First-principles data

BH3Na (P6_3mc, No. 186), element: Na, temperature: 600, vacancies: 2 / PET-MAD corrected by r2SCAN, by classical dynamics / log₁₀ D_tr of Na (or upper bound) at 600 K for a vacancy fraction of 2% on its sublattice (classical MD, DFT-corrected potential): -6.48 cm²/s / log₁₀ of the 600 K Na ionic conductivity σ (Na vacancy fraction 2%, may be an upper limit): -1.60 log₁₀ of S/cm / E_a for Na diffusion (2% Na-site vacancies, DFT-corrected MLIP-MD): 0.27 eV
TbAsS (Cmce) / r²SCAN (remark: 4f moments left out) / magnetization M: 0.00 μB/atom